Computed values

formula	symmetry	system	theory	density of states within about 0.4 eV of the Fermi level [states/eV per atom]
tetragonal Zr₂Ir₂NiCuAl₂	No. 115	Hf_Zr center, Hf doping level: 25%	HSE06	0.500